First-principles data

We ran HSE06 on r²SCAN geometries on an O atom (bonded to 3 Ga at 1.84 to 1.97 Å) in non-crystalline Ga2O3 (undefected host, quenched structure no. 6) (remark: such values missed their lab check; a learned potential made the glass) and found that its ¹⁷O quadrupolar coupling constant C_Q is 7.32 MHz.